{"compound": "monoclinic WTaC2", "space_group": "C2/m, No. 12", "system": "-2.25% (001) biaxial strain, out-of-plane dimension fixed", "method": "DFT-PBEsol", "average nearest-neighbor distance [Å]": 2.131, "shortest W–X distance (X in the first shell) [Å]": 2.118, "largest W–ligand distance in the first coordination shell [Å]": 2.262}
{"compound": "orthorhombic AlGaO3", "space_group": "Pmn21, No. 31", "system": "(001)-plane biaxial strain: -0.5%", "method": "DFT-PBEsol", "remark": "doubtful", "directionally averaged hole effective mass (harmonic mean) [m0]": 2.373}
{"compound": "ZnCd3O4", "space_group": "P-43m", "system": "-1% biaxial strain in the (111) plane", "method": "PET-OMat-S (machine-learned potential)", "volume [Å3/atom]": 15.6}
{"compound": "trigonal MoW2", "space_group": "P-3m1, No. 164", "system": "(0001)-plane biaxial strain: -1.5%", "method": "PET-MAD-S 1.6 (machine-learned potential)", "remark": "without LO-TO splitting", "top zone-centre optical mode [cm⁻¹]": 211}
{"compound": "monoclinic ordered CdS0.75Se0.25", "space_group": "Pm, No. 6", "method": "Stillinger-Weber (force field)", "volume [Å3/atom]": 25.5}
{"compound": "Hf3ZrN4", "space_group": "Cmmm", "system": "+0.5% uniaxial strain along [001]", "method": "DFT-PBE", "largest Zr–ligand distance in the first coordination shell [Å]": 2.312, "mean lateral strain ε_lat [%]": -0.140}
{"compound": "monoclinic In4PAs2Sb", "space_group": "Cm, No. 8", "system": "(001)-plane biaxial strain: -2.25%", "method": "DFT-PBEsol", "lattice constant a [Å]": 14.06, "unit-cell parameter b [Å]": 4.234, "unit-cell parameter c [Å]": 7.643, "density [g/cc]": 5.628, "average nearest-neighbor distance [Å]": 2.590, "shortest Sb–X distance (X in the first shell) [Å]": 2.735}
{"compound": "paraelectric NbLiO3", "system": "uniaxial [1-100] strain of +2%", "method": "optB88-vdW", "remark": "doubtful", "effective mass of electrons [m0]": 0.57}